1. C11H15N5OS2 (P-1): r²SCAN+rVV10 hole effective mass at 17° from the a axis 31 mₑ
2. Sc3Pd2Ag3 (P-62m): r²SCAN stiffness matrix element C11 155 GPa, stiffness matrix element C12 85.4 GPa, stiffness matrix element C13 73.2 GPa, stiffness matrix element C33 114 GPa, stiffness matrix element C44 39.9 GPa
3. KNbCl6 (C2/c): r²SCAN+rVV10 shifted to the HSE06 gap long-wavelength index of refraction 2.05, high-frequency dielectric constant ε∞ 4.22, n(589 nm) 2.19, Δn (long-wavelength limit) 0.025, refractive-index anisotropy at 589 nm 0.043, V-number 9.1
4. Ba6S2I3Br (C2/m): r²SCAN+rVV10 Fermi-level density of states g(EF) in the presence of SOC 0.48 per eV per atom
5. BaAg3Cd2 (P6/mmm): r²SCAN imaginary part of the interband dielectric function at 3 eV 5.5, imaginary part of the interband dielectric function at 5 eV 4.1
6. CoRuIr2 (P4/mmm): r²SCAN stiffness matrix element C11 615 GPa, stiffness matrix element C12 107 GPa, stiffness matrix element C13 222 GPa, stiffness matrix element C33 463 GPa, stiffness matrix element C44 236 GPa, stiffness matrix element C66 148 GPa
7. Mg4Pd5Bi4 (R3m): r²SCAN volume per atom 21.2 Å^3/atom
8. Sc2PtGa8 (P4/mmm): r²SCAN stiffness matrix element C11 159 GPa, stiffness matrix element C12 42.4 GPa, stiffness matrix element C13 69.6 GPa, stiffness matrix element C33 159 GPa, stiffness matrix element C44 37.5 GPa, stiffness matrix element C66 21.7 GPa
9. Tl3Bi3NpS8 (R-3m): HSE calculated smallest direct gap 1.21 eV
10. MgZr3Rh4 (R-3m): r²SCAN magnesium electric field gradient (Vzz) 0.20 ×10²¹ V/m², asymmetry parameter of the electric field gradient at Mg 0.00, magnitude of the Mg quadrupole coupling constant 0.971 MHz, highest Mg NQR frequency 0.291 MHz
11. LaZrAs (I4/mmm): r²SCAN volume per atom 24.9 Å^3/atom
12. Ca3Au2Pb (P4/mmm): r²SCAN Fermi-level density of states g(EF) in the presence of SOC 0.46 per eV per atom